{"formula": "Rb4BeP2", "sg": "R-3m", "xc": "r2SCAN+rVV10", "computed Kane energy parameter of the lowest vertical band-to-band transition [eV]": 0.00}
{"formula": "orthorhombic MgTe2O5", "sg": "Pbcn", "xc": "r²SCAN", "computed Kane energy parameter of the lowest vertical band-to-band transition [eV]": 0.00}
{"formula": "orthorhombic Cs2Te3", "sg": "Cmc21", "xc": "r2SCAN+rVV10", "computed Kane energy parameter of the lowest vertical band-to-band transition [eV]": 1.17}
{"formula": "tetragonal SnHg2F4", "sg": "I4/m", "xc": "r2SCAN+rVV10", "computed Kane energy parameter of the lowest vertical band-to-band transition [eV]": 0.25}
{"formula": "orthorhombic KCsAs3", "sg": "Fmmm", "xc": "r²SCAN", "computed Kane energy parameter of the lowest vertical band-to-band transition [eV]": 0.64}
{"formula": "cubic BST 50/50", "sg": "Fm-3m", "xc": "r²SCAN", "computed Kane energy parameter of the lowest vertical band-to-band transition [eV]": 0.00}
{"formula": "monoclinic Li3S2", "sg": "P21/c", "case": "gap: HSE06, wavelength: 330, thickness: 500", "xc": "r²SCAN", "computed Kane energy parameter of the lowest vertical band-to-band transition [eV]": 0.04}
{"formula": "trigonal MoMgBa2N4", "sg": "P3121", "case": "gap: HSE06, wavelength: 589, thickness: 500", "xc": "GGA-PBEsol", "computed Kane energy parameter of the lowest vertical band-to-band transition [eV]": 0.03}
{"formula": "monoclinic HfInCl4F", "sg": "C2/m", "xc": "r2SCAN+rVV10", "computed Kane energy parameter of the lowest vertical band-to-band transition [eV]": 0.94}
{"formula": "monoclinic Ti3Ba8SiS16", "sg": "Pm", "xc": "r²SCAN", "computed Kane energy parameter of the lowest vertical band-to-band transition [eV]": 0.04}
{"formula": "monoclinic AuBa2O3", "sg": "C2/m", "xc": "r²SCAN", "computed Kane energy parameter of the lowest vertical band-to-band transition [eV]": 3.17, "computed blueshift of the optical absorption onset from the electronic band gap [eV]": 0.13}
{"formula": "tetragonal magnesium indium telluride", "sg": "I-42m", "xc": "r2SCAN+rVV10", "computed Kane energy parameter of the lowest vertical band-to-band transition [eV]": 4.25, "computed blueshift of the optical absorption onset from the electronic band gap [eV]": 0.14}
{"formula": "monoclinic TaSe2Br2", "sg": "C2/m", "xc": "r2SCAN+rVV10", "computed Kane energy parameter of the lowest vertical band-to-band transition [eV]": 0.05}
{"formula": "rhombohedral BaNa4P2", "sg": "R-3m", "xc": "r2SCAN+rVV10", "computed Kane energy parameter of the lowest vertical band-to-band transition [eV]": 6.91, "computed blueshift of the optical absorption onset from the electronic band gap [eV]": 0.06}
{"formula": "orthorhombic CsF5", "sg": "Imm2", "xc": "r²SCAN", "computed Kane energy parameter of the lowest vertical band-to-band transition [eV]": 0.00}
{"formula": "orthorhombic Rb2GeI2Br2", "sg": "Fmm2", "case": "gap: HSE06, wavelength: 589, thickness: 500", "xc": "r2SCAN+rVV10", "computed Kane energy parameter of the lowest vertical band-to-band transition [eV]": 3.80}
{"formula": "hexagonal CuNaS", "sg": "P-6m2", "xc": "r2SCAN+rVV10", "computed Kane energy parameter of the lowest vertical band-to-band transition [eV]": 3.16}
{"formula": "orthorhombic Ba3GeS5", "sg": "Pnma", "xc": "r2SCAN+rVV10", "computed Kane energy parameter of the lowest vertical band-to-band transition [eV]": 0.01}
{"formula": "trigonal MgGe2As2S2", "sg": "P-3m1", "case": "gap: HSE06, wavelength: 589, thickness: 500", "xc": "r2SCAN+rVV10", "computed Kane energy parameter of the lowest vertical band-to-band transition [eV]": 10.08}
{"formula": "triclinic Sb12B2O21", "sg": "P1", "xc": "r²SCAN", "computed Kane energy parameter of the lowest vertical band-to-band transition [eV]": 0.31}
{"formula": "schafarzikite-type zinc antimonite", "xc": "r²SCAN", "computed Kane energy parameter of the lowest vertical band-to-band transition [eV]": 0.05}
{"formula": "tetragonal TcAgO2F4", "sg": "P-421m", "case": "gap: HSE06, wavelength: 589, thickness: 500", "xc": "r²SCAN", "computed Kane energy parameter of the lowest vertical band-to-band transition [eV]": 0.00}
{"formula": "orthorhombic uranyl dibromide", "sg": "Cmmm", "xc": "r2SCAN+rVV10", "computed Kane energy parameter of the lowest vertical band-to-band transition [eV]": 0.00}
{"formula": "trigonal Sn2NaRbP2", "sg": "P-3m1", "xc": "r²SCAN", "computed Kane energy parameter of the lowest vertical band-to-band transition [eV]": 2.26}